Computed values

According to r2SCAN on HSE06 geometries, a pair made of N at the O position and Sn at the Ga position in indium gallium zinc oxide [P2/m] (Ga and Zn ordered in rows, charge +1, spin 1/2, on the O site with 2 Ga and 2 Zn at a mean 2.03 Å, about C1 symmetry, nucleus: In with 6 O at 2.13 to 2.25 Å, 3.31 Å from the atom with the most spin) has a NQCC of ¹¹⁵In of 153 MHz and a Voronoi spin population of the atom of -0.002 electrons.
According to LC-ωPBE-D3(BJ)/SMD//B3LYP-D4, the aqueous cleavage of the Si-O bond of Si(OH)2-O in the ring Si(OH)2O(Si(OH)2O) (a cluster model of strained SiO2) by acid hydrolysis with H3O⁺ (explicit solvation by 3 further H2O, 1 mol dm⁻³ etchant, by an associative mechanism) (remark: this method missed its lab check; probably too high, as the hydronium must stay beside the bond) has a Gibbs energy change ΔG for forming the prereaction complex from the separated reactants at 25 °C of 35.7 kJ/mol, a free energy of the Si–O bond-forming transition state TS1 relative to the isolated reactants at 25 °C of 42.5 kJ/mol, a Gibbs free energy of the intermediate (adduct) relative to the separated reactants at 25 °C of 38.8 kJ/mol and a ΔG of the product complex vs. separated reactants (25 °C) of -50.7 kJ/mol.
At the RPBE-D3//r2SCAN+rVV10 level, XeF2/a-SiO2 (dried surface, strained exposed Si, 1.4 free OH nm⁻²) (molecularly adsorbed at 0.69 per nm²) (remark: the same calculation in r2SCAN+rVV10 missed its lab check; one small patch, and a learned potential made the glass; the surface is metastable, as it has a lower form; at best metastable, as a reacted form is lower in r2SCAN+rVV10) shows a ΔE_ads (negative means binding) of -0.62 eV.
At the hybrid DFT (HSE06) level, Mo at the Ti position in lead zirconate titanate 50/50 [R3m] shows a nearest-neighbour Mo–O distance, charge state +2 of 1.81 angstrom, an off-center distance of the Mo dopant, charge state +2 of 0.03 angstrom, a nearest-neighbour Mo–O distance, charge state +1 of 1.78 angstrom, an off-center distance of the Mo dopant, charge state +1 of 0.06 angstrom, a nearest-neighbour Mo–O distance, charge state 0 of 1.95 angstrom and an off-center distance of the Mo dopant, charge state 0 of 0.09 angstrom.